Compound & Case & Functional & Remark & log10 of the uptake rate on TiN(100) over that on SiO2 at 250 °C \\
\hline
bare TiN(100) surface versus an amorphous SiO2 surface with 4.1 OH per nm² & initial uptake of WCl5 after the inhibitor (dimethylamino)trimethylsilane (100 Pa; a layer with a one-molecule gap in each cell wherever it stays), precursor partial pressure 10 Pa & transition-state theory on optB88-vdW//r2SCAN+rVV10 (no better than guessing on published processes) & r2SCAN+rVV10 missed its lab check on sticking probabilities; first steps on ideal surfaces, not a film's selectivity; one patch of a glass that a learned potential made; the slab has a lower form; this approach missed its lab check on selectivity & 3.0 \\